WGe2 (space group Pnma) by r2SCAN => d_NN(Ge–Ge) 2.53 Å, NN W–Ge separation 2.58 Å
YFeGa (space group C2/m) by r2SCAN => d_NN(Fe–Fe) 2.42 Å, NN Fe–Ga separation 2.45 Å, NN Y–Fe separation 2.68 Å
Ti10Nb4Ga (space group C2/m) by r2SCAN => d_NN(Nb–Nb) 2.75 Å, NN Ti–Nb separation 2.78 Å, d_NN(Ti–Ti) 2.80 Å, NN Ti–Ga separation 2.83 Å
VMnSe4 (space group C2/m) by r2SCAN+rVV10 => NN Mn–Se separation 2.47 Å, NN V–Se separation 2.49 Å
Mn4Co2CaO12 (space group P1) by r2SCAN+U+rVV10 => NN Mn–O separation 1.87 Å, NN Co–O separation 1.89 Å, NN Ca–O separation 2.35 Å
Ga4AuPtY2 (space group Amm2) by r2SCAN => d_NN(Ga–Ga) 2.56 Å, NN Pt–Ga separation 2.64 Å, NN Au–Ga separation 2.68 Å, NN Y–Pt separation 2.95 Å, NN Y–Au separation 2.97 Å
Ba3Ca2Au2 (space group C2/m) by r2SCAN => NN Ca–Au separation 3.01 Å, NN Ba–Au separation 3.38 Å
TaAu4Zn5 (space group P4/mmm) by r2SCAN => NN Au–Zn separation 2.74 Å, NN Ta–Zn separation 2.81 Å
BiPd6Ca12 (space group Im-3) by r2SCAN => d_NN(Pd–Pd) 2.65 Å, NN Ca–Pd separation 2.78 Å, NN Ca–Bi separation 3.67 Å
AlRh2Mg2 (space group P4/mbm) by r2SCAN => NN Rh–Al separation 2.42 Å, NN Mg–Rh separation 2.68 Å
Pt4B3 (space group C2/c) by r2SCAN => NN Pt–B separation 2.10 Å
In2Pd9Mn (space group P4/mmm) by r2SCAN => NN Mn–Pd separation 2.75 Å, d_NN(Pd–Pd) 2.75 Å, NN Pd–In separation 2.81 Å
IrMg2CuO6 (space group P1) by r2SCAN => NN Ir–O separation 1.90 Å, NN Cu–O separation 1.93 Å, NN Mg–O separation 1.99 Å
CoTaTe3 (space group P21/m) by r2SCAN+rVV10 => NN Co–Te separation 2.56 Å, NN Ta–Te separation 2.73 Å
C3H5N5O (space group P21/c) by r2SCAN+rVV10 => NN H–N separation 1.01 Å, NN C–N separation 1.17 Å, NN C–O separation 1.24 Å
TaZr3Sc4N8 (space group R-3m) by r2SCAN => NN Ta–N separation 2.22 Å, NN Sc–N separation 2.25 Å, NN Zr–N separation 2.26 Å
AcFe3B4O12 (space group R32) by r2SCAN+U => NN B–O separation 1.36 Å, NN Fe–O separation 1.95 Å, NN Ac–O separation 2.50 Å
UCaBa2O6 (space group P21/c) by r2SCAN => NN U–O separation 2.08 Å, NN Ca–O separation 2.33 Å, NN Ba–O separation 2.69 Å
Bi2Rb2S3F2 (space group C2/m) by r2SCAN+rVV10 => NN Bi–F separation 2.22 Å, NN Rb–F separation 2.70 Å, NN Bi–S separation 2.77 Å
ordered Hf0.25Zr0.75Fe2 (space group R3m) by r2SCAN => d_NN(Fe–Fe) 2.49 Å, NN Zr–Fe separation 2.92 Å, NN Hf–Fe separation 2.93 Å
Bi2PdTi4 (space group I4/mcm) by r2SCAN => d_NN(Pd–Pd) 2.53 Å, NN Ti–Pd separation 2.70 Å, NN Ti–Bi separation 2.89 Å
AgRhSr2C (space group P4/mmm) by r2SCAN => NN Rh–C separation 1.93 Å, NN Sr–C separation 2.76 Å, NN Sr–Ag separation 3.36 Å
Au4Mg2Sr2Ba3 (space group P-3m1) by r2SCAN+rVV10 => NN Mg–Au separation 2.72 Å, NN Sr–Au separation 3.12 Å, NN Ba–Au separation 3.31 Å
ZnNi3La2 (space group Fmmm) by r2SCAN => d_NN(Ni–Ni) 2.36 Å, NN Ni–Zn separation 2.43 Å, NN La–Ni separation 3.08 Å, NN La–Zn separation 3.13 Å